Calculated properties

* YSc$_3$Cu$_4$ (#123): DFT-r2SCAN density of states within about 0.4 eV of the Fermi level 0.693 states/eV per atom
* CoSe (cobalt(II) selenide) (#164), Te$_{Se}$, substitution level 1/18: r2SCAN+rVV10+SOC density of states within about 0.4 eV of the Fermi level 0.936 states/eV per atom
* HfZr$_2$TiN$_4$ (#119): DFT-r2SCAN density of states within about 0.4 eV of the Fermi level 0.390 states/eV per atom
* Ta$_2$W$_3$S$_5$Se$_5$ (#8), Te$_{Se}$ (site 1 of 5), substitution level 1/15: TM density of states within about 0.4 eV of the Fermi level 0.255 states/eV per atom